Simulation summary

We ran GGA-PBE on Mn2Rh2SbPb3 (Pm, no. 6) and found that its average of the 6 shortest interatomic distances from the Pb site is 2.839 Å.
We ran GGA-PBE on Na2CoPbO4 (C2/m) and found that its average of the 6 shortest interatomic distances from the Pb site is 2.246 Å.